Calculated properties

Q: What does a mean-field microkinetic model on optB88-vdW//rev-vdW-DF2 (worse than guessing on published processes) give for Ni growth on the Ni(111) surface by thermal ALD with Ni(acac)2/CH3CH2I/H2 cycles (doses: 10 Pa for 2 s then 100 Pa for 10 s then 100 Pa for 10 s, with 5 s purges, acac: acetylacetonate) (remark: this model missed its lab check; the model has no sink for the precursor's carbon, so any that stays limits growth)?
A: The ALD window lower temperature limit, 50–400 °C scan is 200 °C.

Q: What does r2SCAN+rVV10 give for a freestanding Hf0.5Zr0.5O2 membrane with (001) faces and 6 cation layers, derived from the polar oIII polymorph (Pca2_1) (polar axis c, Hf and Zr in alternate planes, 1×2 cell, with 2 × (OH⁻ added on the positive face and H⁺ added on the negative face), doped with 1 N for O and 1 F for O per 53 Å² cell, dopants in the middle layers) (remark: not checked against measurements)?
A: The N incorporation energy from HF and NH3 with H2O formed is 1.803 eV per N.

Q: What does HSE06-D3(BJ) on r2SCAN+rVV10 geometries give for a bilayer of HfSSe (Se-Hf-S from the bottom) on GaSe in AbbA AbC stacking (stacking listed bottom to top, anions in uppercase, layers strained to a common in-plane lattice constant) (remark: not checked against measurements; sensitive to the layer spacing, which this method didn't relax)?
A: The E − E(AbbA BcA) is 114.01 meV per unit cell.

Q: What does RPBE on r2SCAN geometries give for palladium diffusing by the vacancy mechanism in RuTi [Pm-3m] (Ti-site substitutional–vacancy pair, vacancy also on the Ti site) (remark: the same calculation in r2SCAN missed its lab check; may not be converged with the cell's size; an upper bound)?
A: The activation energy of diffusion at a fixed vacancy concentration is 2.70 eV.

Q: What does rev-vdW-DF2 give for subsurface interstitial O under the Si-terminated tetragonal MoSi2(112) surface (the most weakly bound atom of an adsorbed layer of 9.7 O atoms/nm² (8 per cell), with the others left on the surface, most stable site 2.15 to 4.3 Å deep) (remark: this method missed its lab check on pure metals; the layer reconstructs the surface, and other reconstructions may be lower; reference state: metastable, as a structure with another adatom moved lies lower)?
A: The energy referenced to oxygen adsorbed on the surface is 3.55 eV.

Task: estimate the HSE06 result for indium incorporated on the tin sublattice neighboring niobium incorporated on the tin sublattice in tetragonal rutile tin dioxide (charge +1, spin 1/2, about Cs symmetry, nucleus: Sn with 6 O at 1.99 to 2.16 Å, 2.16 Å from the atom with the most spin).
Answer: site spin magnetisation (Voronoi-cell integration) -0.006 electrons, atomic s spin population ρs (PAW sphere) -0.003 electrons, PAW-sphere p spin population of the atom -0.006 electrons, atomic d spin population ρd (PAW sphere) -0.003 electrons and f-orbital spin population in the atom's PAW sphere 0.001 electrons

Q: What does HISS give for carbon incorporated on the oxygen sublattice neighboring the copper interstitial in quartz (silica) [P3221] (M_tot = 1 μ_B at q = +2, M_tot = 2 μ_B at q = +1) (remark: may be a broken-symmetry spin state; the spin is unsure; such values missed their lab check)?
A: The energy released on relaxing charge state +2 from the equilibrium geometry of charge state +1 to its own is 1.23 eV and the energy released on relaxing charge state +1 from the equilibrium geometry of charge state +2 to its own is 1.18 eV.

Q: What does ωB97M-V/C-PCM//B3LYP-D4 give for the aqueous cleavage of the Zr-O bond of Zr(OH)3-OZr(OH)3 (a cluster model of ZrO2) by acid hydrolysis with H3O⁺ (4 further explicit waters, etchant at 1 mol/L, hydrolysis) (remark: this method missed its lab check; the change with temperature is unreliable; the metal has fewer neighbors than in many solids, so may react far more easily than its film; the metal may hold too few waters; ωB97M-V's barriers on metals are below measured ones; forms with a further bridge, which can be much lower, were left out)?
A: The decadic logarithm of the Eyring–Polanyi rate per bond in s⁻¹ at 80 °C with etchant at 1 mol dm⁻³ is 3.2 and the decadic logarithm of the Eyring–Polanyi rate per bond in s⁻¹ at 160 °C with etchant at 1 mol dm⁻³ is 4.9.

Q: What does rev-vdW-DF2 give for atomic I on Cp-precovered Ru(0001) (1.9 Cp/nm²) (supercell area of 1.59 nm²)?
A: The net charge of the adsorbed species by Bader analysis is -0.23 e, the adsorption-induced work function change is -0.09 eV and the highest harmonic vibrational frequency of the adsorbate is 122 1/cm.

Q: What does HSE06 give for Zr on Hf's site next to Zr on Hf's site in HfO2 [Pca21] (charge -1, spin 1/2, about C1 symmetry, nucleus: Zr with 7 O at 2.08 to 2.27 Å, part of the defect and with the most spin) (remark: hardly checked against measurements for such a metal; the electron may be partly the host's own; the orbital term is left out, and may be large; the isotropic part lacks core polarization)?
A: The anisotropic component (A∥ − A_iso)/2 of the ⁹¹Zr hyperfine tensor is -12.5 MHz.

Q: What does HSE06 give for Al on Si's site next to interstitial O in 4H-SiC [P63mc] (in its lowest form at each charge) (remark: not checked against measurements)?
A: The lowest principal elastic dipole moment at charge 0 (positive sign: defect expands the lattice) is 12.7 eV, the intermediate principal elastic dipole component, charge 0 (sign convention: positive = expansive) is 13.0 eV and the largest eigenvalue of the defect force-dipole tensor at charge 0 (positive when the defect expands the lattice) is 30.5 eV.

Task: estimate the HSE06 on r2SCAN+rVV10 geometries result for Hf0.25Zr0.75O2 (Pca2₁) doped with Si at 6.25% of the cation sublattice (unstressed, a single quasi-random Zr23Hf7Si2O64 supercell, uniform P reversal in which polar and spacer layers trade places) (remark: not checked against measurements; a more distorted form of the stress-free polar phase is lower).
Answer: ΔEsw (switching barrier) 13.9 meV per formula unit

Q: What does RPBE//rev-vdW-DF2 give for SiH2CH3 adsorbed on Si-terminated C54-TiSi2(111) precovered with 8.8 Si per nm² (1.36 nm² cell) (remark: the same calculation in rev-vdW-DF2 missed its lab check on clean surfaces)?
A: The formation energy referenced to gas-phase CH4, SiH4 and H2 is 0.09 eV and the change in E_ads with respect to the pristine surface (positive = less strongly bound) is -0.26 eV.

Task: estimate the ωB97M-V/SMD//B3LYP-D4 result for the aqueous cleavage of the Ge-O bond of Ge(GeH3)2(OH)-OGeH3 (a cluster model of germanium's native oxide) by OH⁻ (3 further explicit waters, etchant at 1 mol/L, associative path) (remark: this method missed its lab check).
Answer: Δ‡G at 25 °C (greatest increase from the reactants or any preceding local minimum) 39.6 kJ/mol, decadic logarithm of the Eyring–Polanyi rate per bond in s⁻¹ at 25 °C with etchant at 1 mol dm⁻³ 5.9 and log10 of the bimolecular Eyring rate constant per bond (L mol⁻¹ s⁻¹, 25 °C, dilute limit) 5.9

Task: estimate the rev-vdW-DF2//r2SCAN+rVV10 result for the reaction WCl4* → WCl3* + Cl* (further dissociation; following WCl5 → WCl4* + Cl*; the grafted W is bonded to four Ta of the surface) on bare Ta(110) facet (1.23 nm² supercell) (remark: not checked against measurements; other bonds change too; the starting surface has a lower form).
Answer: Ea,rev 1.67 eV

Task: estimate the DD-RSH-CAM result for molybdenum incorporated on the bismuth sublattice in BiSbTe3 [P2/m] (ordered alloy) (remark: this method missed its lab check).
Answer: only stable charge state 0.00 e

Task: estimate the r2SCAN molecular dynamics result for the recoil ejection of ZrF2 from the surface of fluorinated m-ZrO2(001) (7.5 bridging F nm⁻²) (E_kick = 13.88 eV away from the surface along its normal, on ZrF2 as a whole incl. bridging ligands, single run, 4 Zr-O and 2 F-Zr anchoring bonds, Zr 1.14 Å below the topmost atom, 1.07 nm² cell, 0 K, fragment tracked as kicked atoms with attached ligands, dissociated ones removed).
Answer: inward force on the departing fragment at 134.03 fs 0.91 eV/Å, inward force on the departing fragment at 167.03 fs 2.13 eV/Å, inward force on the departing fragment at 203.03 fs 1.37 eV/Å and inward force on the departing fragment at 242.03 fs 1.37 eV/Å

Task: estimate the r2SCAN on HSE06 geometries result for germanium incorporated on the yttrium sublattice neighboring an oxygen interstitial in cubic yttrium oxide (charge +2, spin 1/2, on the Y site with 6 O at a mean 2.28 Å, about C1 symmetry, nucleus: Y with 7 O at 2.23 to 2.54 Å, 2.26 Å from the atom with the most spin) (remark: the isotropic part lacks core polarization).
Answer: isotropic HFCC of ⁸⁹Y 5.31 MHz and ⁸⁹Y uniaxial hyperfine constant (A∥ − a_iso)/2 0.26 MHz

Q: What does r2SCAN ΔSCF on r2SCAN+rVV10 geometries give for a surface Mg atom (bonded to 5 O; 1.1 Å below the adsorbate-free surface's top heavy atom) beside intact adsorbed SiH2Cl2 on hydroxylated MgO(111), with 13.1 bridging OH per nm² (coverage 1.09 per nm²) (remark: its lab check passed, but had no case like this; its calibration, in a metal, may not carry over; at best metastable, as a reacted form is lower; a bond of the surface opens)?
A: The EB(Mg 2p3/2) (adsorbate-free surface E_vac = 0, calibrated to one experimental line) is 51.89 eV.

Q: What does PBEsol on rescaled r2SCAN geometries give for an additional F atom in a-Ta50N32O18 (no ZPVE, mean of per-cell values) (remark: not checked against measurements; a cell of the glass isn't fully settled; the settled glass's own saddles weren't calculated, which makes the barrier unsure; for H in metallic glasses such barriers are mostly above the measured ones; a learned potential made the glass)?
A: The activation energy for permeation per atom relative to F2 gas is -1.11 eV.

Task: estimate the RPBE ΔSCF on r2SCAN+rVV10 geometries result for a surface Ir atom (bonded to O and 9 Ir, and to C of the adsorbate; 1.0 Å below the adsorbate-free surface's top heavy atom; one of 2 alike) beside intact adsorbed dicobalt hexacarbonyl tert-butylacetylene on Ir(111), with a quarter layer of O in fcc hollows (2×2) (coverage 0.98 per nm²) (remark: its lab check passed, but had no case like this; at best metastable, as a reacted form is lower).
Answer: Ir 4f7/2 BE (vs. EF, one-point calibration to experiment) 60.91 eV and Ir 4f7/2 BE shift from the substrate signal 0.10 eV

Q: What does r2SCAN + Kubo-Greenwood on PBEsol geometries give for a random distribution of interstitial fluorine in niobium (Nb) [Im-3m] (mean over directions with stationary atoms, 6.0 defects for every 100 sites of the host lattice) (remark: not checked against measurements)?
A: The residual electrical resistivity is 34.6 μΩ-cm and the ratio of residual resistivity ρ0 to defect content is 5.8 μΩ cm per % of sites.

Task: estimate the HSE06+D3(BJ) result for a W vacancy near the interface of amorphous HfO2 on monolayer WS2 (3.1 Å into the monolayer WS2 from interface 2, at a site bonded to 6 S) (remark: one site in one model; the carrier is trapped on other atoms nearby; this method missed its lab check).
Answer: vertical level for charge -2 → -3 above the VBM of monolayer WS2 2.06 eV, E(q = -3, geometry of q = -2) − E(q = -3, relaxed geometry) 0.27 eV, vertical level for charge -3 → -2 above the VBM of monolayer WS2 1.63 eV, E(q = -2, geometry of q = -3) − E(q = -2, relaxed geometry) 0.16 eV and ΔQ between the relaxed geometries of charge states -2 and -3 2.2 amu^½ Å

Task: estimate the RPBE//rev-vdW-DF2 result for the reaction SiH3CH3* → SiH2CH3* + H* on Si-terminated CoSi2(111) precovered with 16.1 Si per nm² (1.12 nm² cell).
Answer: activation energy of the reverse reaction from the separately adsorbed products 1.53 eV and Ea,app (from the gas-phase reactant) 0.90 eV